Simulation summary

Calculations on adsorbed InBr3 on alpha-cristobalite SiO2(101), 4.9 single SiOH/nm² (non-dissociative adsorption, θ = 0.61 nm⁻²) with RPBE-D3//r²SCAN+rVV10 (remark: the same calculation in r2SCAN+rVV10 missed its lab check; counts from the monomer, though the vapour can be largely dimers) yield a binding energy to the surface (negative if bound) of -0.95 eV.

Calculations on pyridine adsorbed on bare Si(100), with buckled dimers (p(2×2)) (non-dissociative adsorption, θ = 0.85 nm⁻²) with r²SCAN+rVV10 (remark: this method missed its lab check) yield a binding energy to the surface (negative if bound) of -1.99 eV.

Calculations on NEt3 adsorbed on bare Ru(0001) (coverage 0.99 per nm², intact) with vdW-DF2 (remark: the same calculation in r2SCAN+rVV10 missed its lab check) yield a binding energy to the surface (negative if bound) of -0.75 eV.

Calculations on SiF4 adsorbate on hydroxylated monoclinic HfO2(-111) with surface densities of 2.3 nm⁻² terminal OH, 2.3 nm⁻² bridging OH and 2.3 nm⁻² H2O (non-dissociative adsorption, θ = 0.76 nm⁻²) with rev-vdW-DF2//r²SCAN+rVV10 (remark: not checked against measurements; a bond of the surface opens) yield a binding energy to the surface (negative if bound) of -1.56 eV.